First-principles data

Q: What does DFT (PBEsol) give for the neutral point defect Nb_Ta in TaNb2Mn3 [P4/mmm, no. 123] (24-atom cell, from the pure elements)?
A: The formation energy is 0.3 eV.